Simulation summary

| crystal | functional | remark | result |
|---|---|---|---|
| MoOI2 on Mo(321) | rev-vdW-DF2 | a bond is so stretched that an adsorbate may be little more than its pieces; some starts fell apart, so it may be short-lived | shortest bond between an Mo atom of the adsorbate and an Mo atom of the surface 2.43 Å; shortest I–Mo bond length between adsorbate and surface 2.84 Å; shortest O–Mo bond length between adsorbate and surface 2.02 Å; molybdenum–iodine bond length in the adsorbate 3.34 Å; molybdenum–oxygen bond length in the adsorbate 2.05 Å |
| Mo((CH3)3CN)(NH3) adsorbed on Mo/N-terminated β-Mo2N(001) | rev-vdW-DF2 | - | shortest bond between an Mo atom of the adsorbate and an Mo atom of the surface 2.39 Å; shortest N–Mo bond length between adsorbate and surface 2.16 Å; maximum C–C bond distance in the adsorbate 1.54 Å; r_max(Mo–N), adsorbate-internal bonds 2.24 Å; carbon–nitrogen bond length in the adsorbate 1.49 Å |
| MoI4 on Si-terminated Mo3Si(110) | rev-vdW-DF2 | - | shortest bond between an Mo atom of the adsorbate and an Mo atom of the surface 2.42 Å; shortest Mo–Si bond length between adsorbate and surface 2.56 Å; shortest I–Si bond length between adsorbate and surface 2.73 Å; shortest I–Mo bond length between adsorbate and surface 2.91 Å; r_max(Mo–I), adsorbate-internal bonds 2.87 Å |